Calculated properties

Calculations on the reaction Ru(tmm)(CO)3 → C7H5O3Ru* + H* (by C-H scission; Ru(tmm)(CO)3 = tricarbonyl(trimethylenemethane)ruthenium) at a full inhibitor layer of trimethoxy(propyl)silane (bound by Si(nPr)(OMe)3 → SiC5H13O2* + CH2O* + ½ H2; 2.0 per nm²) on W(110) (clean surface) (surface cell area 1.48 nm², p = 10 Pa) with transition-state theory on rev-vdW-DF2//r²SCAN+rVV10 (remark: not checked against measurements; an unconfirmed saddle; the inhibitors move aside, over an unknown barrier; with estimated vibrations) yield an Arrhenius activation energy referenced to the adsorbed state at 250 °C of 1.66 eV, a decadic logarithm of the rate coefficient in s⁻¹ for reaction out of the adsorbed state at 250 °C of -5.7, a base-10 logarithm of the reverse rate coefficient in s⁻¹ at 250 °C of 3.5 and a log10 of the reactive sticking probability at 250 °C of -18.8.
Calculations on an O atom (in ClMoO2; bonded to Mo; accepting an H bond from O; one of 2 alike) of the adsorbed product of the step O-H* + MoO2Cl2 → O-MoO2Cl* + HCl on Si(111), with one OH on each top Si atom (coverage 0.87 per nm²) with HSE06 ΔSCF on r²SCAN+rVV10 geometries (remark: not checked against measurements; an idealized termination; the product may have lower forms; less sure, as electrons probably drifted into a level that the hole pulls down) yield a ΔBE(O 1s) vs. O bonded to Mo in MoO2Cl2(g) of -2.85 eV.
With PBE0-D3(BJ)//ωB97X-D3(BJ), we obtain for gaseous RuS⁺ (sextet, cation of: ruthenium monosulfide) (remark: the doublet is spin-contaminated, so the true gap may differ much; a ground state's spin is unsure) an electronic energy of the doublet state relative to the sextet state of 0.56 eV.
With r²SCAN + transition-state theory with r²SCAN vibrations, we obtain for VSi2 (space group P6222) (stoichiometric crystal) (remark: this method missed its lab check on diffusion in compounds; leaves out a mechanism that could be faster; a lower path may exist; uses lower magnetic states in which it wasn't relaxed) an activation energy for net-transport (non-tracer) diffusion of V in the basal plane at 300 °C of 6.85 eV, a lg(D⊥c/(cm²/s)) of V, net-transport non-tracer diffusivity, T = 100 °C of -91.3, a lg(D⊥c/(cm²/s)) of V, net-transport non-tracer diffusivity, T = 300 °C of -59.0, a lg(D⊥c/(cm²/s)) of V, net-transport non-tracer diffusivity, T = 400 °C of -50.1, a basal-plane Arrhenius prefactor of the net-transport diffusivity of V, not tracer of 20 cm²/s and an activation volume of the non-tracer, net-transport diffusivity of V within the ab plane of 1.34 atomic volumes.
Calculations on the aqueous cleavage of the Si-C bond of Si(OH)3-CH3 (a cluster model of a low-k organosilicate) by OH⁻ with N(CH3)4⁺ (3 further explicit waters, etchant at 1 mol/L, its parts already together, associative path) with ωB97M-V/SMD//B3LYP-D4 (remark: this method missed its lab check) yield a complexation free energy at 25 °C (reactant complex minus separated reactants) of -9.0 kJ/mol, a first transition-state free energy referenced to the reactants at infinite separation (silicon–oxygen bond formation, 25 °C) of 46.7 kJ/mol, a free energy ΔG of the reaction intermediate referenced to infinitely separated reactants (adduct, 25 °C) of 26.1 kJ/mol, a G(TS2) − ΣG(isolated reactants) for Si–C bond breaking with H transfer at 25 °C of 116.2 kJ/mol and a ΔG of the product complex vs. separated reactants (25 °C) of -101.8 kJ/mol.
With HSE06 on r²SCAN+rVV10 geometries, we obtain for a free-standing (100) film of 8 cation layers cut from cubic (Fm-3m) ZrO2 (bare, held to its symmetry) (remark: not checked against measurements) an E(parent bulk) − E(monoclinic P21/c bulk) of 169.9 meV per cation.
With r²SCAN+rVV10, we obtain for a surface Ru atom (bonded to 9 Ru, and to C and W of the adsorbate; level with the adsorbate-free surface's top heavy atom; one of 2 alike) beside the adsorbed product of the step W(CO)5* → W(CO)4* + CO* (earlier: W(CO)6 dissociates at its bond to CO) on bare Ru(0001) slab (surface concentration Γ = 0.99 nm⁻²) (remark: the product may have lower forms) a length of the shortest ruthenium–ruthenium bond of 2.63 Å, an upper end of the Ru–Ru bond-length range of 2.75 Å, a substrate–adsorbate bond distance d(Ru–C) of 2.09 Å and a substrate–adsorbate bond distance d(Ru–W) of 2.59 Å.
Calculations on an O atom (bonded to 1 In and 3 Zn; 2.61 Å from the defect) at interstitial H (charge -1; as a hydroxyl; nearest metals Zn at 2.3 Å, In at 2.5 Å, In at 2.8 Å, Zn at 2.8 Å and Ga at 3.1 Å) in amorphous indium gallium zinc oxide with an atomic ratio of In:Ga:Zn = 1:1:2 with HSE06 on r²SCAN geometries (remark: such values missed their lab check; a learned potential made the glass; it may ionize in a larger cell; metals trap two of the electrons, and in HSE06 such forms are almost never as stable as charge +1; includes a lasting rearrangement of the glass) yield a ¹⁷O NMR quadrupolar coupling parameter C_Q of 1.35 MHz.
Calculations on the gas-phase ion-pair formation e⁻ + EtC≡CEt → CH3CH2CC⁻ + C2H5⁺ + e⁻ (parent molecule: 3-hexyne) with ωB97M-V//ωB97X-D3(BJ) (remark: not checked against measurements) yield a thermochemical onset at 0 K of 10.46 eV.
Calculations on an O atom (bonded to 3 Ga; 3.95 Å from the defect) at interstitial H (charge -1; as a hydroxyl; nearest metals Zn at 2.6 Å, Zn at 2.6 Å, Zn at 2.6 Å, Zn at 2.7 Å and Zn at 2.7 Å) in a-Ga-Zn-O (cation ratio Ga:Zn = 2:1) with LAK on r²SCAN geometries (remark: such values missed their lab check; a learned potential made the glass; metals trap two of the electrons, and in HSE06 such forms are almost never as stable as charge +1; includes a lasting rearrangement of the glass) yield a ¹⁷O NMR quadrupolar coupling parameter C_Q of 4.28 MHz.
Calculations on the transition state of the gas-phase oxidative addition PtCl2(CO)2 + CH3OH → PtH(CH3O)Cl2(CO)2 (singlet path) with ωB97X-D3(BJ) yield an absolute value of the imaginary frequency of 1349 1/cm and a q_Hirshfeld (first reactant fragment) of 0.06 e.
With r²SCAN + Boltzmann transport with a constant relaxation time, we obtain for LuNiGa4 (space group Cmcm) (r2SCAN structure, axes a < c < b) (remark: this method missed its lab check on Hall coefficients for a constant mean free path; so anisotropic that a polycrystal's value can lie far from the mean) an ordinary Hall coefficient for B ∥ a and ωcτ ≪ 1 at 295 K (RH < 0 for electrons) of 1.50 ×10⁻¹⁰ m³/C, an ordinary RH (B ∥ b, B → 0, 295 K) of 2.00 ×10⁻¹⁰ m³/C, a 295 K low-field ordinary Hall coefficient (B along c, electrons negative, holes positive) of 0.913 ×10⁻¹⁰ m³/C and an orientationally averaged weak-field ordinary Hall coefficient at 295 K of 1.47 ×10⁻¹⁰ m³/C.
With PBE0-D3(BJ)//ωB97X-D3(BJ), we obtain for ion-pair production in the gas phase (e + SnF4(CO) → CO⁺ + SnF4⁻ + e) (remark: not checked against measurements) a thermochemical onset at 0 K of 11.75 eV.
Calculations on the elementary step NH2NH* → NHNH* + H* at the N/Ti-terminated (100) surface of TiN with RPBE//rev-vdW-DF2 yield a reaction barrier measured from the adsorbed reactant of 1.18 eV.
Calculations on the reaction Mo(CH2CHCH2)Cp(CO)2* → Mo(CH2CHCH2)Cp(CO)* + CO* on Mo(110) precovered with 4.6 H per nm² (slab area 1.75 × 10⁻¹⁴ cm² per cell) with harmonic transition-state theory on RPBE//rev-vdW-DF2 (remark: may be too fast, as any rise to the separated fragments isn't counted) yield a log10(sr) at 300 °C, with sr the reactive sticking coefficient without blocking by the layer of 0.0.
Calculations on the magnesium interstitial in 2H-WS2 (space group P63/mmc) with r²SCAN+rVV10 with HSE06 band edges (remark: a further charge may be stable; a lower state may be missing) yield a most positive stable charge state of 2 e and a lowest thermodynamically stable charge state of 0.00 e.
With BEEF-vdW on rescaled rev-vdW-DF2 geometries, we obtain for P substituting for one Ni atom at a depth of 1.7 Å in Ni/Si-terminated NiSi(111) (lattice constants ordered b < a < c, phosphorus displaced from the site upon relaxation) (remark: the same calculation in rev-vdW-DF2 missed its lab check on pure metals; a host atom moved far off its site; metastable, as the impurity lies over 1 eV lower away from the site) a P_Ni defect formation energy with chemical potentials from gas-phase PH3 minus 3/2 H2 for P and the ferromagnetic elemental solid for Ni of 1.55 eV and a ΔE_seg (this site minus the equivalent site at 4.0 Å depth) of -0.83 eV.
Calculations on an O atom (bonded to 1 In and 3 Zn; 3.53 Å from the defect) at an O vacancy holding one H (charge +1; as H on metal; the missing O was bonded to 2 In, 1 Ga and 1 Zn; nearest metals Zn at 2.1 Å, Ga at 2.2 Å, In at 2.6 Å, In at 2.7 Å and Ga at 3.3 Å) in low-density non-crystalline InGaZnO4 (mass density 4.75 g/cm³) with LAK on r²SCAN geometries (remark: such values missed their lab check; a learned potential made the glass) yield a ¹⁷O NMR quadrupolar coupling parameter C_Q of -1.46 MHz.
Calculations on Ca-doped polar orthorhombic Hf0.5Zr0.5O2 (Pca2₁) with Ca on 3.12% of cation sites and charge-compensating vacancies on 1.56% of O sites ((111)-oriented film at -1% epitaxial strain, biaxial, one Zr16Hf15CaO63 special quasirandom structure, uniform switching in which polar layers become spacers and vice versa) with DFT (PBEsol) (remark: not checked against measurements) yield a polarization switching barrier of 51.9 meV per formula unit, a reaction energy of polarization switching, E_final − E_initial, without dopant rearrangement of 21.9 meV per formula unit and a Psp (half the switching charge along c) of 51.3 μC/cm2.
Calculations on the reaction O-H* + MoCl5 → O-MoCl4* + HCl at a full inhibitor layer of ethanol (bound by EtOH + OH* → C2H5O* + H2O; 3.4 per nm²) on amorphous MoO3 with an OH density of 4.1 nm⁻², as a model of native Mo oxide (surface cell area 1.46 nm², p = 10 Pa) with transition-state theory on r²SCAN+rVV10 (remark: not checked against measurements; from a constrained structure, not a true saddle; one patch of a glass that a learned potential made; the products lie above the transition state; with estimated vibrations) yield a base-10 logarithm of the Arrhenius A factor for reaction from the adsorbed precursor state in s⁻¹ at 400 °C of 13.2 and a decadic logarithm of the rate coefficient in s⁻¹ for reaction out of the adsorbed state at 400 °C of 5.5.
Calculations on F atom loss from gaseous GaFI2 to form GaI2 with PBE0-D3(BJ)//ωB97X-D3(BJ) (remark: not checked against measurements) yield an energy required to break the bond at T = 0 K of 4.86 eV.
Calculations on a full inhibitor layer of pyridine (bound by pyridine → pyridine*) on amorphous SiO2 with 4.1×10¹⁴ OH/cm² (inhibitor coverage 2.1 nm⁻² (molecules), 1.45 nm² cell) with optB88-vdW//r²SCAN+rVV10 (remark: r2SCAN+rVV10 missed its lab check on layers' densities and losses; one more molecule would fit; one patch of a glass that a learned potential made; the slab has a lower form; this layer may not form) yield an average energy change of the reaction per molecule of -1.07 eV and a ΔE_rxn for re-adsorbing the most weakly bound molecule of -0.92 eV.
With transition-state theory on r²SCAN+rVV10, we obtain for the reaction [C4H10O3P]* + Ru(tmm)(CO)3 → [C4H10O3P]Ru(tmm)(CO)2* + CO (Ru(tmm)(CO)3 = tricarbonyl(trimethylenemethane)ruthenium) at a full inhibitor layer of butylphosphonic acid (bound by BuPO3H2 + OH* → PC4H10O3* + H2O; 3.3 per nm²), less one molecule per cell, on amorphous HfO2 with 6.7 OH per nm² (1.19 nm² cell, gas at 10 Pa) (remark: not checked against measurements; an unconfirmed saddle; one patch of a glass that a learned potential made; the separated products may be too high; with estimated vibrations) a lg(r_net / s⁻¹) per site, competing pathways excluded, T = 150 °C of -13.1, a lg(r_net / s⁻¹) per site, competing pathways excluded, T = 250 °C of -10.7 and a lg(r_net / s⁻¹) per site, competing pathways excluded, T = 350 °C of -9.1.
Calculations on a Si dangling bond (backed by two Si and one Ge, a centre of the Pb family) near the interface of SiO2 on fully strained Si0.75Ge0.25(001) (a∥ = a_Si) (0.9 Å into the Si0.75Ge0.25 from interface 1, total charge 0, reaction: Si• + H2O → Si-OH + H) with RPBE (remark: one path at one site in one model; the released atom ends up bonded, not free; not checked against measurements) yield a forward energy barrier of 0.97 eV.